Calculated properties

HISS gives IrPdSi2 in Pmc21 a calculated E_gap of 0.00 eV.
LDA (VWN) predicts that BiInO2Y6 in Fm-3m (remark: doubtful: it includes the strain energy of another functional's geometry) has a ΔE_mix vs. Pm-3m Y3InO and Pm-3m Y3BiO of 2.529 meV/atom.
r²SCAN0 predicts that Ba2Cl2MgS2 in I4/mmm has a calculated E_gap of 4.50 eV.
r²SCAN gives LaTe2 (lanthanum ditelluride) in C2/m (+0.75% strain applied along the [100] axis) a lowest zone-center optical phonon frequency (negative if imaginary) of 42.17 cm^-1.
optB88-vdW predicts that AsBr2Cd4Sb in I-4 (in the Cd4SbAsI2 lattice) has a calculated E_gap of 0.38 eV.
GGA-PBEsol predicts that Co2Fe3Pt in Cmmm (remark: without LO-TO splitting) has a highest phonon wavenumber at q = 0 (without LO–TO splitting) of 284 cm^-1.
r²SCAN gives C4SiTaV2 in P3m1 (remark: without LO-TO splitting) a highest phonon wavenumber at q = 0 (without LO–TO splitting) of 746 cm^-1.
PET-MAD-S 1.6 (machine-learned potential) predicts that Ga3InP2Sb2 in P-4m2 (-3% biaxial strain in (001), no Poisson relaxation) has a lowest zone-center optical phonon frequency (negative if imaginary) of 52.40 cm^-1.